Simulation summary

Ga1 Lu1 O3 (R-3); SevenNet-0 (machine-learned potential); softest optical mode frequency at q = 0 (negative if unstable): 112.7 cm⁻¹
cubic RbCdF3 (Pm-3m); PBE; softest optical mode frequency at q = 0 (negative if unstable): 55.06 cm⁻¹; direction-averaged optical dielectric constant: 2.403; direction-averaged n(0): 1.550; birefringence (n_e − n_o): 0.000
TaRuCN (P-6); PET-OMat-S (machine-learned potential); softest optical mode frequency at q = 0 (negative if unstable): -89.79 cm⁻¹
WMoS3Se (P3m1); r²SCAN+D3(BJ)-ATM; softest optical mode frequency at q = 0 (negative if unstable): 24.68 cm⁻¹; direction-averaged optical dielectric constant: 11.42; direction-averaged n(0): 3.380
TiO2 (P3221); PBE; softest optical mode frequency at q = 0 (negative if unstable): 18.84 cm⁻¹; direction-averaged optical dielectric constant: 3.657; direction-averaged n(0): 1.912; birefringence (n_e − n_o): 0.036; vs experimental value: TiO2 (phase not stated): refractive index 2.71; TiO2 (rutile, P42/mnm): electronic permittivity 7.37 (weighted mean over directions), size of the birefringence 0.287 (at 589 nm)
MgZnO2 (Pmn21), -3% uniaxial strain along [010]; revPBE+D3; softest optical mode frequency at q = 0 (negative if unstable): 90.31 cm⁻¹
B3 Ga1 P4 (P-43m); GFN1-xTB (tight binding); softest optical mode frequency at q = 0 (negative if unstable): 132.4 cm⁻¹
F4 Mg1 Zn1 (Cmmm), ε_[010] = -1.6%, uniaxial; PET-MAD-S 1.6 (machine-learned potential); softest optical mode frequency at q = 0 (negative if unstable): 70.06 cm⁻¹
Al1 Ga3 N4 (P-43m), ε_[111] = -0.5%, uniaxial; PBEsol; softest optical mode frequency at q = 0 (negative if unstable): 189.1 cm⁻¹; direction-averaged optical dielectric constant: 5.499; direction-averaged n(0): 2.345; birefringence (n_e − n_o): -0.008
Cd1 Hg1 Te2 (P-4m2), ε_[100] = +2%, uniaxial; PW91; softest optical mode frequency at q = 0 (negative if unstable): 21.24 cm⁻¹
Mo3 N4 Zr1 (P2/m); BLYP; softest optical mode frequency at q = 0 (negative if unstable): -151.3 cm⁻¹
FeSi-type RuSi (P213); PET-MAD-S 1.6+D3(BJ) (machine-learned potential); softest optical mode frequency at q = 0 (negative if unstable): 135.2 cm⁻¹
rock-salt HfC (Fm-3m), under biaxial strain of -3% in the (001) plane; PBE; softest optical mode frequency at q = 0 (negative if unstable): 374.8 cm⁻¹
Cd2SnSiO6 (R3); MACE-MPA-0 (machine-learned potential); softest optical mode frequency at q = 0 (negative if unstable): 101.0 cm⁻¹
tetragonal CsO2; LDA; softest optical mode frequency at q = 0 (negative if unstable): 154.5 cm⁻¹
KLaZr2O6 (P4/mmm); PBEsol; softest optical mode frequency at q = 0 (negative if unstable): -81.03 cm⁻¹
Co2 Cu3 Ni1 (P4/mmm); SevenNet-l3i5 (machine-learned potential); softest optical mode frequency at q = 0 (negative if unstable): 98.60 cm⁻¹
Ag4 Br3 Cl1 (Pm-3m); r²SCAN; softest optical mode frequency at q = 0 (negative if unstable): 24.66 cm⁻¹
B2 CoAl (Pm-3m), +3% uniaxial strain along [111]; PBE; softest optical mode frequency at q = 0 (negative if unstable): 293.7 cm⁻¹
Ba1 O6 Sb2 (P-31m), under biaxial strain of +2.4% in the (0001) plane; PBE; softest optical mode frequency at q = 0 (negative if unstable): 83.24 cm⁻¹
AsAlNP (R3m); PET-MAD-S 1.6 (machine-learned potential); softest optical mode frequency at q = 0 (negative if unstable): -173.5 cm⁻¹
Hf1 O4 Zr1 (P-4m2); MACE-MPA-0+D3(BJ) (machine-learned potential); softest optical mode frequency at q = 0 (negative if unstable): 66.82 cm⁻¹
SnGeO4 (Cmmm), +2% biaxial strain in the (001) plane, other dimensions held; rigid-ion Morse (force field); softest optical mode frequency at q = 0 (negative if unstable): 155.6 cm⁻¹
PbHfSb2S2 (P4mm); PET-MAD-S 1.6 (machine-learned potential); softest optical mode frequency at q = 0 (negative if unstable): -74.10 cm⁻¹